Simulation summary

## elementary step *Al(CH3)3 + *RhF6 → *Al(CH3)3F + *RhF5 on the Rh(111) surface
rev-vdW-DF2 results
remark: this method missed its lab check; a lower minimum lies just before the saddle; only an estimate, as no saddle converged; further bonds break past the saddle; the top lies below the separated reactants or products
ΔE‡ from the separately adsorbed reactants: -0.26 eV

## reaction Ru(acac)2(CO)* → Ru(acac)2* + CO* on Al-terminated RuAl(100), acac: acetylacetonate
harmonic transition-state theory on r2SCAN+rVV10//rev-vdW-DF2 results
remark: the same calculation in rev-vdW-DF2 missed its lab check on barriers; the saddle has no imaginary mode on a rigid slab
log10 of the forward rate constant in s⁻¹ at 200 °C: -4.3
log10 of the forward rate constant in s⁻¹ at 300 °C: -1.4
log10 of the forward rate constant in s⁻¹ at 400 °C: 0.7
lg(k_rev/s⁻¹) at 300 °C, site-normalised, unit coverages: 5.7